Computed values

Task: estimate the PET-OMAD-S (machine-learned potential) result for SrInBi (space group P6<sub>3</sub>/mmc).
Answer: atomic volume 32 Å³/atom

Task: estimate the PBE+D3(BJ) result for In3La (space group P4/mmm) (on the lattice of Li3La) (remark: doubtful).
Answer: density of states N(E) averaged over approximately E<sub>F</sub> ± 0.2 eV 0.681 states/eV per atom and ⟨v<sub>F</sub>⟩ 5.166 10⁵ m/s

Q: What does HSE06@PBE give for ZnAl<sub>2</sub>O<sub>4</sub> spinel (-0.8% biaxial strain in the (001) plane)?
A: The computed direct gap E<sub>g</sub>,dir is 5.750 eV.

Q: What does MACE-MPA-0 (machine-learned potential) give for H<sub>2</sub>Hg<sub>2</sub>SiO<sub>5</sub> (space group Imm2) (remark: doubtful: it relaxed to a cell whose proportions differ from the given one's by over 8%; without LO-TO splitting)?
A: The top zone-centre optical mode is 3586 cm^-1.

Task: estimate the PET-OMat-S (machine-learned potential) result for InCuSn<sub>2</sub> (space group P-6m2).
Answer: elastic stiffness coefficient c<sub>44</sub> 15.04 GPa

Task: estimate the DFT-LDA result for Cr<sub>2</sub>PAs (space group Pmn2<sub>1</sub>) (+1% uniaxial strain along [010]).
Answer: net magnetic moment μ 0.4 μB per atom

Q: What does r2SCAN meta-GGA give for Nb<sub>2</sub>WVO<sub>8</sub> (space group Cmm2) (remark: not the ground state)?
A: The atomic volume is 11 Å³/atom.

Q: What does r²SCAN+D3(BJ) give for HgZnS2 (space group P63mc) (remark: without LO-TO splitting)?
A: The top zone-centre optical mode is 345 cm^-1.

Task: estimate the MS2 result for InAlP<sub>2</sub> (space group P-4m2).
Answer: atomic volume 23 Å³/atom

Q: What does r2SCAN meta-GGA give for zircon-type TmVO<sub>4</sub>?
A: The net magnetic moment μ is 0.3 μB per atom.

Q: What does r2SCAN meta-GGA give for ZnSn3 (space group P63/mmc)?
A: The ΔE<sub>f</sub> is 0.3 eV per atom.

Q: What does DFT (PBEsol) give for δ1-MoN (-2% biaxial strain in the (10-10) plane) (remark: without LO-TO splitting)?
A: The top zone-centre optical mode is 545 cm^-1.

Q: What does DFT (PBEsol) give for NbAs (space group I41md) (-1.2% biaxial strain in the (001) plane)?
A: The unit cell dimension a is 3.400 Å, the lattice constant c is 11.74 Å, the density ρ is 8.214 g/cm3, the mean nearest-neighbour distance is 2.593 Å, the shortest Nb nearest-neighbour distance is 2.593 Å and the longest Nb–X distance (X = first-shell neighbor) is 2.597 Å.
When unstrained NbAs (NbAs type, I41md) is measured, a = 3.452, c = 11.68 Å. When unstrained NbAs (tetragonal, I41md) is measured, the density is 7.93 g/cm³.

Task: estimate the AM05 result for Sr<sub>2</sub>ZrTiO<sub>6</sub> (space group P4/mmm).
Answer: atomic volume 13 Å³/atom

Q: What does PBE+D3(BJ) give for ZrSe2 (space group P-3m1) (-4.5% uniaxial strain along [11-20])?
A: The computed E<sub>g</sub> is 0.0 eV.
In the lab, unstrained ZrSe2 (1T, P-3m1) shows a band gap of 1.1 eV.

Q: What does r2SCAN meta-GGA give for LaYAl<sub>2</sub>O<sub>6</sub> (space group P4/mmm)?
A: The hole effective mass (harmonic mean over directions) is 1.278 mₑ.